{"formula": "bare NiO(100)", "case": "etch step *OH + *OH → *O + H2O(g) (H2O forming from OH and a neighbouring OH; once the site has reacted with 2 HF), 1.38 nm² cell", "xc": "HSE06-D3(BJ)//r2SCAN+rVV10", "remark": "not checked against measurements; no Hubbard U; other bonds change too; the initial surface may have a lower form; the reference surface relaxed to a lower form", "E_rxn to the separated products, best site found [eV]": 0.96}
{"formula": "Rh(cyclo-CCHCHCHCH)(CH2CHCHCH2)* → Rh(CH2CHCHCH2)* + cyclo-CCHCHCHCH* on Rh(100)", "xc": "optB88-vdW//rev-vdW-DF2", "remark": "this method puts whole depositions too far uphill; an adsorbate's ring lies on the surface, and has nearly left its metal", "reaction energy at infinite separation of the adsorbed species [eV]": 0.68}
{"formula": "(001)-(2×1) surface of Si0.25Ge0.75, hydrogen-terminated away from the reaction site", "case": "reaction Cl* + H* → HCl(g) (recombinative desorption) at neighbouring atoms of two dimers in one row (Si-Cl and Si-H), cell cross-section 2.51 nm² parallel to the surface", "xc": "RPBE//r2SCAN+rVV10", "remark": "not checked against measurements; one random arrangement of the alloy", "reaction energy ΔE_r to the isolated products [eV]": 2.77, "reaction energy ΔE before by-product desorption, products adsorbed [eV]": 2.75, "desorption energy of the gaseous product [eV]": 0.01}
{"formula": "clean bixbyite-type In2O3(111)", "case": "etch step COF2(g) → COF (on 1 In and 1 O) + F (on 2 In), with the surface's In-O parted (COF2 breaking its C-F bond), computational cell spanning 1.78 nm² in the surface plane", "xc": "r2SCAN+rVV10", "remark": "not checked against measurements", "product energy relative to the separated reactants [eV]": -2.42}
{"formula": "the reaction C2H6* → C2H5* + H* on Ir(100)", "xc": "r2SCAN+rVV10//rev-vdW-DF2", "remark": "not checked against measurements", "reaction energy at infinite separation of the adsorbed species [eV]": -0.59}
{"formula": "CH2CCHC(CH2)O* → CH2C(O)CHCCH* + H* on the Al-terminated NiAl(100) surface", "xc": "RPBE//rev-vdW-DF2", "remark": "not checked against measurements", "reaction energy at infinite separation of the adsorbed species [eV]": -0.24}
{"formula": "reaction Hf(N(CH3)2)2(NH2)(Cp)* + H* → Hf(N(CH3)2)(NH2)(Cp)* + HN(CH3)2* on Hf/N-terminated HfN(100)", "xc": "rev-vdW-DF2", "remark": "this method puts whole depositions too far uphill", "reaction energy at infinite separation of the adsorbed species [eV]": 0.24}
{"formula": "CH3F* → CH3* + F* on the Si-terminated Mo5Si3(110) surface", "xc": "RPBE//rev-vdW-DF2", "remark": "not checked against measurements", "reaction energy at infinite separation of the adsorbed species [eV]": -1.70}
{"formula": "clean TiN(100)", "case": "reaction InMe2* → InMe* + Me* (further dissociation; following InMe3 → InMe2* + Me*; the grafted In is bonded to one N of the surface), cell cross-section 1.16 nm² parallel to the surface", "xc": "rev-vdW-DF2//r2SCAN+rVV10", "remark": "not checked against measurements; its electronic state is in doubt; the reference surface relaxed to a lower form", "reaction energy, E(products) − E(reactants) [eV]": 0.00}
{"formula": "reaction Ta(N(CH3)2)5(NH2)* → Ta(HN(CH3)2)(N(CH3)2)4(NH)* on N-terminated ε-TaN(10-11)", "xc": "rev-vdW-DF2", "remark": "this method puts whole depositions too far uphill", "reaction energy at infinite separation of the adsorbed species [eV]": -0.10}
{"formula": "CHNH2* → CNH2* + H* step on Al-terminated D0₂₃-ZrAl3(110)", "xc": "optB88-vdW//rev-vdW-DF2", "remark": "not checked against measurements", "reaction energy at infinite separation of the adsorbed species [eV]": 0.16}
{"formula": "reaction Ti(Cp)* → Ti* + (Cp)* on Si/Ti-terminated Ti5Si3(0001)", "xc": "RPBE//rev-vdW-DF2", "remark": "this method puts whole depositions too far uphill; the program warned about an electronic state", "reaction energy at infinite separation of the adsorbed species [eV]": 1.07}
{"formula": "glassy Y2Si2O7", "case": "reaction Si-O + NH3 → Si-NH2 + H-O of one molecule with one Si-O bond, single typical site, bond length 1.64 Å, target Si coordination: 4 O, leaving O coordination: 1 Si and 2 Y, angles to the bond at O: 121°, 128°", "xc": "r2SCAN+rVV10", "remark": "this method missed its lab check on reaction energies; a learned potential made the glass; other bonds change too; the search is unsure in glasses with a metal", "energy of the product minus that of the free molecule plus the empty glass [eV]": 1.19}
{"formula": "reaction Si3H8* → SiH3SiH2* + SiH3* on Ni/Si-terminated NiSi(111) precovered with 1.9 (EtCp) per nm²", "case": "1.54 nm² of surface per periodic cell", "xc": "r2SCAN+rVV10//rev-vdW-DF2", "remark": "not checked against measurements", "reaction energy at infinite separation of the adsorbed species [eV]": -1.42}
{"formula": "the reaction N2O* → N2* + O* on Ru(0001) precovered with 1.3 dmpd per nm²", "case": "1.59 nm² cell, dmpd: 2,4-dimethylpentadienyl", "xc": "r2SCAN+rVV10//rev-vdW-DF2", "remark": "not checked against measurements", "reaction energy at infinite separation of the adsorbed species [eV]": -2.75}
{"formula": "reaction Si(CH3)3(OCH(CH2N(CH3)2)(CH3))* → dmap* + Si(CH3)3* on Ni(111)", "case": "dmap: 1-dimethylamino-2-propoxide", "xc": "r2SCAN+rVV10//rev-vdW-DF2", "remark": "not checked against measurements", "reaction energy at infinite separation of the adsorbed species [eV]": -0.39}
{"formula": "reaction AlH2(iPr-amd)* → AlH2* + iPr-amd* on Al/Cu-terminated η2-CuAl(001) (axes b < c < a)", "case": "iPr-amd: N,N'-diisopropylacetamidinate", "xc": "optB88-vdW//rev-vdW-DF2", "remark": "this method puts whole depositions too far uphill", "reaction energy at infinite separation of the adsorbed species [eV]": -0.10}
{"formula": "glassy Al3O3N", "case": "reaction Al-O + HCl → Al-Cl + H-O of one molecule with one Al-O bond, cleavage of one typical 1.72 Å bond between the attacked Al (bonded to 3 O, 1 N) and O (bonded to 3 Al, at 109° and 144° to the cleaved bond)", "xc": "r2SCAN on r2SCAN+rVV10 geometries", "remark": "the same calculation in r2SCAN+rVV10 missed its lab check on reaction energies; a learned potential made the glass; other bonds change too; the search is unsure in glasses with a metal; the molecule falls apart with no barrier; the attacked bond doesn't fully break", "energy of the product minus that of the free molecule plus the empty glass [eV]": 3.05}
{"formula": "hydroxylated rutile SnO2(110) at terminal and bridging OH coverages of 4.7 and 4.7 per nm²", "case": "reaction O-H* + SnCl2 → O-SnCl* + HCl (first ligand exchange), cell cross-section 1.29 nm² parallel to the surface", "xc": "r2SCAN+rVV10", "remark": "not checked against measurements; sensitive to the slab's thickness", "reaction energy ΔE, separated reactants → separated products [eV]": -0.10, "overall reaction energy at the best site found, separated reactants to separated products [eV]": -0.55, "reaction energy to the adsorbed product state, referenced to the separated reactants, before desorption [eV]": -0.63, "desorption energy of the gaseous product [eV]": 0.54}
{"formula": "reaction Cu(CH3N(CH3)CH2C(CH3)O)(dmap)* → Cu(dmap)* + CH3N(CH3)CH2C(CH3)O* on Al/Cu-terminated θ-CuAl2(101)", "case": "dmap: 1-dimethylamino-2-propoxide", "xc": "rev-vdW-DF2", "remark": "this method puts whole depositions too far uphill; a bond is so stretched that an adsorbate may be little more than its pieces", "reaction energy at infinite separation of the adsorbed species [eV]": -1.43}
{"formula": "elementary step CCHCHCC* → CHCHCC* + C* on CoAl(110) with mixed Al/Co termination", "xc": "rev-vdW-DF2", "remark": "not checked against measurements", "reaction energy at infinite separation of the adsorbed species [eV]": 0.51}
{"formula": "otherwise clean Si(001)-2×1 with one P atom replacing the atom at the nearest equivalent top site not bonded to the site", "case": "reaction SiH2Cl* → SiH2* + Cl* (decomposition of an adsorbed fragment; the group's Cl moves to a surface Si atom that is three or more bonds from its site, and its Si atom bonds to a surface Si atom that is two bonds from its site) at the two atoms of one dimer (Si-SiH2Cl and Si-Cl), cell cross-section 2.36 nm² parallel to the surface", "xc": "r2SCAN+rVV10", "remark": "not checked against measurements; the reference surface relaxed to a lower form", "reaction energy to the product at the most stable site found [eV]": -0.83}
{"formula": "amorphous porous organosilicate (SiCOH) with a 2:3 molar ratio of methyl groups to silicon (Si27C18O45H54 structural model)", "case": "reaction Si-O + H2S → Si-SH + H-O of one molecule with one Si-O bond, site selected as typical, Si–O distance 1.62 Å, first shell of 3 O and 1 C for the attacked Si and 2 Si for the leaving O, Si–O–Si = 141°", "xc": "PBE0-D3(BJ) on r2SCAN+rVV10 geometries", "remark": "the same calculation in r2SCAN+rVV10 missed its lab check on reaction energies; the glass is a bond-switching model", "energy of the product minus that of the free molecule plus the empty glass [eV]": 0.67}
{"formula": "organosilicate glass (SiCOH) with CH3/Si = 1 (Si22C22O33H66 model)", "case": "reaction Si-CH3 + CH3OH → Si-OCH3 + CH4 of one molecule with one Si-CH3 bond, for one representative 1.84 Å Si–C bond, attacked Si coordinated by 3 O and 1 C, leaving C by 3 H and 1 Si, at 110°, 111° and 113° to the breaking bond", "xc": "r2SCAN+rVV10", "remark": "this method missed its lab check on reaction energies; the glass is a bond-switching model", "ΔE_r (free gas + empty glass → reacted glass + free gaseous byproduct, < 0 if favorable) [eV]": -1.27}
{"formula": "reaction Si3H8* → SiH3SiH2* + SiH3* on Si-terminated tetragonal MoSi2(112) precovered with 3.6 (Cp) per nm²", "case": "1.65 nm² of surface per periodic cell", "xc": "r2SCAN+rVV10//rev-vdW-DF2", "remark": "not checked against measurements; the layer rearranges into a higher form than its reference, and a lower one may exist; the search may have missed a lower arrangement of the layer", "reaction energy at infinite separation of the adsorbed species [eV]": -0.08}
{"formula": "Re(0001) with 5.7 Cl per nm² on its terrace", "case": "etch step *ReO3 + *Cl → ReO3Cl(g) (the Re is an adatom, and takes Cl from the terrace), 1.05 nm² cell", "xc": "r2SCAN+rVV10", "remark": "not checked against measurements", "overall reaction energy to the desorbed products [eV]": 4.05, "E_rxn to the adsorbed product state [eV]": 0.90, "product desorption energy [eV]": 3.16, "reaction energy to the adsorbed product in its most stable configuration found [eV]": 0.74, "desorption energy of the gaseous product from its lowest adsorbed form found [eV]": 3.31}
{"formula": "scission of surface-bound Zn(C2H5)2 into surface-bound Zn(C2H5) and C2H5 on W(110)", "xc": "optB88-vdW//rev-vdW-DF2", "remark": "this method puts whole depositions too far uphill", "reaction energy at infinite separation of the adsorbed species [eV]": -0.72}
{"formula": "dissociation of adsorbed CHOH into adsorbed COH and adsorbed H on the Si-terminated (021) surface of ZrSi2 (c < a < b setting)", "xc": "optB88-vdW//rev-vdW-DF2", "remark": "not checked against measurements", "reaction energy at infinite separation of the adsorbed species [eV]": 0.11}
{"formula": "the reaction Al(dmap)(CH3)2* → Al(CH3)2* + dmap* on Cu(111)", "case": "dmap: 1-dimethylamino-2-propoxide", "xc": "RPBE//rev-vdW-DF2", "remark": "this method puts whole depositions too far uphill", "reaction energy at infinite separation of the adsorbed species [eV]": 1.22}
{"formula": "the reaction SiBrCl2* → SiBrCl* + Cl* on Sc/Si-terminated ScSi(010) (axes c < a < b)", "xc": "RPBE//rev-vdW-DF2", "remark": "not checked against measurements", "reaction energy at infinite separation of the adsorbed species [eV]": -1.16}
{"formula": "reaction AlH2(Cp)* → AlH(Cp)* + H* on Al-terminated Ni2Al3(10-11)", "xc": "rev-vdW-DF2", "remark": "this method puts whole depositions too far uphill; an adsorbate's ring lies on the surface, and has nearly left its metal", "reaction energy at infinite separation of the adsorbed species [eV]": -0.02}
{"formula": "scission of surface-bound Mo(C6H6)2 into surface-bound Mo(C6H6) and C6H6 on Mo(111)", "xc": "optB88-vdW//rev-vdW-DF2", "remark": "this method puts whole depositions too far uphill", "reaction energy at infinite separation of the adsorbed species [eV]": -4.08}